First-principles data

formula & space group & functional & remark & ΔE$_{mix}$ vs. Fm$\bar{3}$m Ca$_2$ZnSi and Fm$\bar{3}$m Ca$_2$CdSi [meV atom⁻¹] \\
\hline
Ca8Zn3CdSi4 & Pm-3m & GGA-PBEsol & - & 0.828 \\
Ca$_4$ZnCdSi$_2$ & P4/mmm & optB88-vdW & doubtful: it includes the strain energy of another functional's geometry & 0.156 \\
Ca8ZnCd3Si4 & Pm-3m & GGA-PBEsol & - & 0.619 \\